Simulation summary

Task: estimate the HSEsol result for Sn<sub>In</sub>-Li<sub>Zn</sub> in InGaZnO<sub>4</sub> (No. 10) (cations ordered, energetically most favourable configuration at each charge) (remark: the pair may not be bound; not checked against measurements).
Answer: transition level above valence band (+1/0) 0.12 eV, pressure coefficient of the transition level's height above the valence band (+1/0) -19 meV/GPa and pressure coefficient of the transition level's depth below the conduction band (+1/0) 41 meV/GPa